cubic AlP, Ge_Al center, charge state +1
functional: HSE06
radial distance R of the 4 nearest P atoms from Ge: 2.35 angstrom
Ge–P bond-stretching force constant (4 nearest P neighbours): 7.2 eV/Å²

zinc-blende InP [F-43m], Ge on In's site, charge +1
functional: HSE06
radial distance R of the 4 nearest P atoms from Ge: 2.39 angstrom
Ge–P bond-stretching force constant (4 nearest P neighbours): 5.7 eV/Å²